Computed values

Q: What does r2SCAN+D3(BJ)-ATM+SOC give for neutral tin on the silver site (Sn_Ag) (site 1 of 2) in Ag6InSn in P-6m2, No. 187 (vs. pure elements, 24 atoms/cell) (remark: doubtful)?
A: The formation energy is 0.75 eV.

Task: estimate the LDA result for a neutral Cu interstitial in InGaAl2Sb4 in Amm2 (32-atom cell, from the pure elements) (remark: doubtful: it includes the strain energy of another functional's geometry).
Answer: formation energy 1.42 eV

Task: estimate the PBEsol result for neutral copper in an interstitial position (Cu_i) in F5PdPt in C2/c, No. 15 (vs. pure elements, 28 atoms/cell) (remark: doubtful).
Answer: formation energy 0.15 eV

Q: What does HSE06 give for a neutral phosphorus interstitial (P_i) in GaIn2P3 in Pmn2_1, No. 31 (vs. pure elements, 24 atoms/cell) (remark: doubtful: it includes the strain energy of another functional's geometry)?
A: The formation energy is 3.45 eV.

Q: What does HSE06 give for a neutral nitrogen monovacancy (V_N) in As3Ca2La4N2 in I4/mmm, No. 139 (vs. pure elements, 33 atoms/cell) (remark: doubtful: it includes the strain energy of another functional's geometry)?
A: The formation energy is 2.98 eV.

Task: estimate the PET-OMat-S (machine-learned potential) result for neutral nitrogen in an interstitial position (N_i) in Ge2Rh4Zn in P4/mmm, No. 123 (vs. pure elements, 28 atoms/cell).
Answer: formation energy 2.52 eV

Q: What does r2SCAN give for a neutral Pt-on-Nb antisite (site 2 of 2) in a sheet of PtSnNb2S8 (36-atom cell, from the pure elements)?
A: The formation energy is 2.43 eV.

Task: estimate the PET-OMat-S (machine-learned potential) result for a neutral indium monovacancy (V_In) (next to 4 As) in AgAs2In3S2 in P-4m2, No. 115 (vs. pure elements, 32 atoms/cell).
Answer: formation energy 3.02 eV

Task: estimate the r2SCAN+SOC result for a neutral Ca interstitial in Ca5InGa2 in Fmmm (32-atom cell, from the pure elements) (remark: doubtful: it includes the strain energy of another functional's geometry).
Answer: formation energy 0.95 eV

Q: What does HSE06 give for a neutral titanium monovacancy (V_Ti) in C3Nb2TaTi in R3m, No. 160 (vs. pure elements, 28 atoms/cell) (remark: doubtful: it includes the strain energy of another functional's geometry)?
A: The formation energy is 6.94 eV.

Task: estimate the LDA result for neutral titanium on the tin site (Ti_Sn) (site 2 of 3) in S2Se6Sn3Ti in P3m1, No. 156 (vs. pure elements, 36 atoms/cell) (remark: doubtful: it includes the strain energy of another functional's geometry).
Answer: formation energy -1.88 eV

Q: What does HSE06 give for a neutral Ge vacancy (site 2 of 2) in La8PtGe5 in I-4 (28-atom cell, from the pure elements) (remark: doubtful: it includes the strain energy of another functional's geometry)?
A: The formation energy is 2.55 eV.

Task: estimate the HSE06 result for neutral bromine on the chlorine site (Br_Cl) in BrClSn in Pnma, No. 62 (vs. pure elements, 24 atoms/cell) (remark: doubtful: it includes the strain energy of another functional's geometry).
Answer: formation energy 0.39 eV

Q: What does MACE-MPA-0+D3(BJ) (machine-learned potential) give for a neutral rubidium monovacancy (V_Rb) in rubidium tin trichloride (RbSnCl3) in R-3, No. 148 (vs. pure elements, 30 atoms/cell)?
A: The formation energy is 3.37 eV.

Q: What does HSE06 give for a neutral silicon monovacancy (V_Si) (site 1 of 3) in GeRu6Si5 in Pmmm, No. 47 (vs. pure elements, 24 atoms/cell) (remark: doubtful: it includes the strain energy of another functional's geometry)?
A: The formation energy is 1.82 eV.

Task: estimate the HSE06 result for neutral palladium on the titanium site (Pd_Ti) (site 1 of 2) in PdSi2Ti2 in C2/m, No. 12 (vs. pure elements, 30 atoms/cell) (remark: doubtful: it includes the strain energy of another functional's geometry).
Answer: formation energy 0.61 eV

Task: estimate the PBEsol+D3(BJ)-ATM result for neutral iridium on the sodium site (Ir_Na) in H6IrNaRa in F-43m, No. 216 (vs. pure elements, 36 atoms/cell).
Answer: formation energy 7.33 eV

Q: What does HSE06 give for a neutral carbon monovacancy (V_C) (next to 1 Hf, 3 Nb and 2 Ta) in C5HfNb2Ta2 in C2/m, No. 12 (vs. pure elements, 30 atoms/cell) (remark: doubtful: it includes the strain energy of another functional's geometry)?
A: The formation energy is 0.47 eV.

Task: estimate the SG4 result for a neutral tungsten monovacancy (V_W) (site 3 of 6) in ordered Ta0.5Nb0.5W7 in Cmmm, No. 65 (vs. pure elements, 32 atoms/cell) (remark: doubtful: it includes the strain energy of another functional's geometry).
Answer: formation energy 4.04 eV

Task: estimate the r2SCAN result for a neutral selenium monovacancy (V_Se) (6-fold site) in Ag5Se4Sr in Immm, No. 71 (vs. pure elements, 30 atoms/cell) (remark: doubtful: it includes the strain energy of another functional's geometry).
Answer: formation energy 1.63 eV

Q: What does r2SCAN give for a neutral arsenic monovacancy (V_As) in As2BaMg2 in I4/mmm, No. 139 (vs. pure elements, 45 atoms/cell)?
A: The formation energy is 3.65 eV.

Task: estimate the LDA result for a neutral antimony monovacancy (V_Sb) (next to 4 In) in As6GaIn7Sb2 in Pm, No. 6 (vs. pure elements, 32 atoms/cell).
Answer: formation energy 2.13 eV

Q: What does HSE06 give for a neutral lithium interstitial (Li_i) in Li2MgO4Ti in I-4m2, No. 119 (vs. pure elements, 40 atoms/cell) (remark: doubtful: it includes the strain energy of another functional's geometry)?
A: The formation energy is 0.64 eV.

Q: What does optB88-vdW give for a neutral sulfur monovacancy (V_S) in ordered Li2S0.5Se0.5 in P4/mmm, No. 123 (vs. pure elements, 48 atoms/cell) (remark: doubtful: it includes the strain energy of another functional's geometry)?
A: The formation energy is 5.24 eV.

Q: What does PBEsol give for a neutral O interstitial in Ti2In in P63/mmc (36-atom cell, from the pure elements) (remark: doubtful: the cell, or its vacuum, may be too small for this result)?
A: The formation energy is -4.56 eV.

Task: estimate the PBEsol result for a neutral aluminum monovacancy (V_Al) (next to 6 Al and 8 Sc) in Al3IrSc4 in Pmmm, No. 47 (vs. pure elements, 32 atoms/cell).
Answer: formation energy 1.85 eV

Task: estimate the r2SCAN result for neutral helium in an interstitial position (He_i) in CuF6LiSr in P312, No. 149 (vs. pure elements, 27 atoms/cell).
Answer: formation energy 0.34 eV

Task: estimate the MACE-MPA-0+D3(BJ) (machine-learned potential) result for neutral indium on the aluminum site (In_Al) (site 2 of 2) in Al2In3N8Sc3 in P3m1, No. 156 (vs. pure elements, 32 atoms/cell).
Answer: formation energy 3.12 eV

Q: What does r2SCAN give for a neutral Ga interstitial in GaAlPSb in P-4m2 (32-atom cell, from the pure elements)?
A: The formation energy is 2.39 eV.

Task: estimate the PBEsol result for neutral hafnium on the aluminum site (Hf_Al) (next to 8 Al and 4 Hf) in Al5Cr2Hf in C2/m, No. 12 (vs. pure elements, 32 atoms/cell).
Answer: formation energy 1.03 eV

Q: What does MACE-MPA-0+D3(BJ) (machine-learned potential) give for a neutral Se vacancy (site 1 of 3) in CdSe in R3m (24-atom cell, Se-rich)?
A: The formation energy is 2.63 eV.

Task: estimate the vdW-DF2 result for a neutral Pd-on-Fe antisite in WFePd6 in P4/mmm (32-atom cell, from the pure elements) (remark: doubtful: it includes the strain energy of another functional's geometry).
Answer: formation energy -0.09 eV